First-principles data

PBEsol gives Mn4S5O3 [Pm] (remark: not the ground state) a mean distance from O to its 3 nearest neighbours of 1.928 Å and a mean distance from S to its 3 nearest neighbours of 2.290 Å.

PBEsol gives ordered Hf0.25Zr0.5Ti0.25SO [#5] a mean distance from O to its 3 nearest neighbours of 2.169 Å and a mean distance from S to its 3 nearest neighbours of 2.550 Å.